At the r2SCAN level, an O atom (bonded to 1 In and 2 Ga; 3.18 Å from the defect) at an O vacancy (charge 0; the missing O was bonded to 1 In and 2 Ga; nearest metals Ga at 1.6 Å, Ga at 1.8 Å, In at 2.2 Å, Ga at 3.2 Å and Ga at 3.5 Å) in amorphous In-Ga oxide (In:Ga = 1:2) (remark: such values missed their lab check; a learned potential made the glass) shows an oxygen-17 quadrupolar coupling C_Q of 6.33 MHz and a quadrupole asymmetry parameter η of 0.23.

According to HSE06 on r2SCAN geometries, an O atom (bonded to 1 Ga and 2 Zn; 3.87 Å from the defect) at an O vacancy (charge +2; the missing O was bonded to 4 Zn; nearest metals Zn at 2.0 Å, Zn at 2.1 Å, Zn at 2.2 Å, Zn at 2.8 Å and Zn at 3.3 Å) in amorphous In-Ga-Zn oxide (In:Ga:Zn = 1:1:4) (remark: such values missed their lab check; a learned potential made the glass) has an oxygen-17 quadrupolar coupling C_Q of 4.20 MHz.

According to HSE06 on r2SCAN geometries, an O atom (bonded to 4 In; 3.04 Å from the defect) at interstitial H (charge +1; as a hydroxyl; nearest metals Ga at 2.5 Å, Ga at 2.5 Å, In at 2.6 Å, Ga at 2.7 Å and In at 3.1 Å) in amorphous In-Ga-Zn-O (In:Ga:Zn = 2:2:1) (remark: such values missed their lab check; a learned potential made the glass) has an oxygen-17 quadrupolar coupling C_Q of -2.04 MHz.

According to r2SCAN with semicore states, an O atom (bonded to 3 In and 1 Ga at 2.03 to 2.31 Å) in amorphous InGaZnO4 of low density (4.75 g/cm³) (defect-free, quenched sample 7) (remark: such values missed their lab check; a learned potential made the glass) has an oxygen-17 quadrupolar coupling C_Q of -3.37 MHz.